Calculated properties

Formula  Space group  Theory  Remark  Undoped Seebeck coefficient at 300 K in the density-of-states scattering model [μV K⁻¹]  Undoped Seebeck coefficient at 600 K in the density-of-states scattering model [μV K⁻¹]  Undoped Seebeck coefficient at 900 K in the density-of-states scattering model [μV K⁻¹]
Heusler YPd₂Sb  -  HSE06+SOC  -  -11  -2  3
Ga1 Rh1 Ru1 Ti1  F4̄3m  r2SCAN+SOC  The undoped crystal's own electrons and holes change the coefficient by 10 μV/K or more up to 10²⁰ per cm³ at 300 K, up to 10²⁰ at 600 K and up to 10²⁰ at 900 K, and the second set's often at heavier doping and lower temperature too. Those values, of which some even have their sign reversed, hang on the overlap, and on giving electrons and holes the same relaxation time. HSE06 gives these bands a gap of 0.09 eV  82  71  66
Mo1 O3  Cmcm  r2SCAN+SOC  The undoped crystal's own electrons and holes change the coefficient by 10 μV/K or more up to 10¹⁸ per cm³ at 300 K, up to 10²⁰ at 600 K and up to 10²⁰ at 900 K, and the second set's often at heavier doping and lower temperature too. Those values, of which some even have their sign reversed, hang on the gap, and on giving electrons and holes the same relaxation time. r2SCAN usually makes a gap too narrow. HSE06 gives these bands a gap of 1.10 eV  -607  -320  -230
BiRuSe  P21/c  r2SCAN+SOC  The undoped crystal's own electrons and holes change the coefficient by 10 μV/K or more up to 10¹⁹ per cm³ at 600 K and up to 10²⁰ at 900 K, and the second set's often at heavier doping and lower temperature too. Those values, of which some even have their sign reversed, hang on the gap, and on giving electrons and holes the same relaxation time. r2SCAN usually makes a gap too narrow. HSE06 gives these bands a gap of 0.80 eV  -240  -274  -238